First-principles data

sodium hexafluoroferrate (Na$_3$FeF$_6$) (P2$_1$/c) by HSE06 => calculated minimum direct energy gap 5.39 eV
copper(II) chloride (CuCl$_2$) (I$\bar{4}$2d) by r2SCAN+U => calculated VBM–CBM gap 1.33 eV
MnIr$_2$B (R3m) by r2SCAN => ρ 15.07 g/cm³, energy above the lowest-energy combination of other phases 55 meV/atom, cohesive energy per atom 6.25 eV/atom, N(E$_F$) 0.38 per eV per atom
AuSbF$_2$ (C2) by r2SCAN+rVV10 => volume 17.5 Å^3/atom